Calculated properties

CaNiF6 (R-3) was studied in HSE06 hybrid DFT, where its calculated E$_{g}$ (direct) equals 4.402 eV, its Voigt–Reuss–Hill shear modulus equals 18.72 GPa, its modulus of elasticity (Hill average) equals 42.39 GPa, its C11 equals 38.94 GPa, its C12 equals -5.30 GPa and its C13 equals 17.10 GPa.
AlKTe$_{2}$ (No. 140) was studied in DD-r2SCANH, where its calculated E$_{g}$ (direct) equals 3.053 eV.